{"compound": "KLaTa2O7", "space_group": "Amm2", "method": "r2SCAN meta-GGA", "modulus of elasticity in shear [GPa]": 41, "E-modulus [GPa]": 105}